Calculated properties

Calculations on Ni₃Sn₄ (201̄) (C2/m)/AgScSe₂ (0001) (P3̄m1) with r2SCAN+rVV10 with HSE06 band edges (remark: this method failed a lab check: a barrier's change between two metals on one substrate) yield an n-type Schottky barrier height of 0.837 eV and a p-type Schottky barrier height of 0.513 eV.
Calculations on Na (110) (Im3̄m)/YCuS₂ (100) (Pnma) with r2SCAN+rVV10 with HSE06 band edges (remark: this method failed a lab check: a barrier's change between two metals on one substrate) yield an n-type Schottky barrier height of 0.181 eV and a p-type Schottky barrier height of 2.47 eV.
Calculations on a film of Ca on InP (001) with r2SCAN with HSE06 band edges (remark: this method failed a lab check: a barrier's change between two contacts on one III–V crystal; this method failed a lab check: a barrier's change between two nitrides or other such compounds on Si or Ge) yield an n-type Schottky barrier height of -0.191 eV and a p-type Schottky barrier height of 1.53 eV.
Calculations on Pm-3m YPt3(111) on P-3m1 SrMg2As2(0001) with r2SCAN+rVV10 with HSE06 band edges (remark: this method failed a lab check: a barrier's change between two metals on one substrate) yield an n-type Schottky barrier height of 1.14 eV and a p-type Schottky barrier height of 0.713 eV.